First-principles data

CsK2LiGe4 [Pnma], (010) surface | DFT (r2SCAN) (remark: perhaps lowered by a distortion) | surface energy 0.32 J/m²
BaSn$_{2}$As$_{2}$(0001) slab [R$\bar{3}$m] | r2SCAN+rVV10 | surface energy 0.35 J/m²
Ta$_{2}$CN(001) slab [I4$_{1}$/amd] | DFT (r2SCAN) | surface energy 1.52 J/m²
CrMnFeC(110) slab [Pna2$_{1}$] | DFT (r2SCAN) | surface energy 2.20 J/m²